Simulation summary

Compound & System & Theory & Remark & Result \\
\hline
SiCl2 adsorbed on bare RuAl(110) & coverage 1.00 per nm², intact & rev-vdW-DF2 & at best metastable, as a reacted form is lower in r2SCAN+rVV10 & shortest bond from adsorbate Si to surface Ru 2.37 Å \\
SiFI adsorbed on Ru/Si-terminated CsCl-type RuSi(110) & - & rev-vdW-DF2 & - & shortest bond from adsorbate Si to surface Ru 2.42 Å; shortest bond from adsorbate Si to surface Si 2.88 Å; F-Si bond length within the adsorbate 1.62 Å; Si-I bond length within the adsorbate 2.51 Å \\
SiF2/Ru(0001) adsorption system & - & rev-vdW-DF2 & - & shortest bond from adsorbate Si to surface Ru 2.39 Å; longest F-Si bond length within the adsorbate 1.62 Å \\